C1 La1 Y1 (space group Pmmn) / r2SCAN+rVV10 / saturation magnetisation μ_0M_s: 0.023 T / spin polarization of the density of states at the Fermi level: -28 %
Cs2 Cu1 H5 (space group I4mm) / hybrid DFT (HSE06) / calculated minimum direct band gap: 2.33 eV / calculated Eg (with SOC): 2.32 eV
Ge2 Nb8 Pd1 Sb4 (space group I-42m) / DFT (r2SCAN) / mean Bader basin volume V_Bader of Nb: 16.1 Å^3 / mean Bader basin volume V_Bader of Pd: 20.2 Å^3 / mean Bader basin volume V_Bader of Ge: 16.7 Å^3 / mean Bader basin volume V_Bader of Sb: 24.3 Å^3
Mn1 Si1 Y1 (space group P4/nmm) / DFT (r2SCAN) / resistivity–mean free path product along the worst axis: 97.3 ×10⁻¹⁶ Ω m²
Ba4MgTa10O30 (space group Imm2) / DFT (r2SCAN) / energy above the hull (EAH): 18 meV atom⁻¹ / E_coh: 7.12 eV atom⁻¹ / density: 7.86 g cm⁻³ / energy of formation including the spin-orbit interaction: -3.234 eV atom⁻¹
Ir5Ga6 (space group Immm) / DFT (r2SCAN) / CIELAB lightness L*: 79 / CIE 1976 a* coordinate: -2 / b* value: 12 / C* value in CIELAB color space: 13
Br8 Fe2 K1 Ni1 (space group P1) / r2SCAN+U+rVV10 / magnetic moment per atom: 0.58 Bohr magnetons per atom
Al1 O2 Pd1 (space group R-3m) / DFT (r2SCAN) (remark: metallic, and in good metals electrons carry most of the heat) / carrier thermal conductivity at 300 K according to the Wiedemann–Franz law: 180 W/(m·K) / K/μ: 2.01 / longitudinal sound velocity: 7.21 km s⁻¹ / transverse sound velocity: 3.94 km s⁻¹ / Debye sound velocity vD: 4.40 km s⁻¹ / θ_Debye: 601 K / amorphous limit of the lattice thermal conductivity: 1.8 W/(m·K)
Bi2 Ga2 Sn1 (space group P4/mbm) / r2SCAN+rVV10 / plasma frequency: 6.74 eV / rms Fermi velocity ⟨v_F²⟩^(1/2): 9.77 ×10⁵ m/s / figure of merit ρ0λ: 11.2 ×10⁻¹⁶ Ω m² / smallest principal plasma frequency: 6.18 eV / ħω_p (max): 7.74 eV / ρλ product along the best axis: 8.70 ×10⁻¹⁶ Ω m²
Nd2WO6 (space group P212121) / DFT (r2SCAN) / electron density-of-states effective mass: 10 mₑ / effective density of states for electrons at T = 300 K: 8.5e+20 per cm³ / energy separation to the next conduction band: 0.00 eV / effective mass (holes): 14 mₑ / density of states effective mass of holes: 14 mₑ / NV (300 K): 1.3e+21 per cm³
B6 Cr2 V3 (space group Cmmm) / DFT (r2SCAN) / unscreened free-carrier plasma energy ħω_p: 4.23 eV / smallest eigenvalue of the unscreened plasma frequency tensor: 3.69 eV / percentage of solar radiation absorbed by an opaque slab: 41 % / T_vis of a 10 nm film: 24 % / spectral extent of optical hyperbolicity: 0.00 eV / average imaginary part of the interband relative permittivity (800–2500 nm): 42
Y4Mg3 (space group P6/mmm) / DFT (r2SCAN) / electron occupation of the 4d subshell per yttrium atom: 2.2 / centre of gravity of the occupied Y 4d states with respect to the Fermi energy: -0.88 eV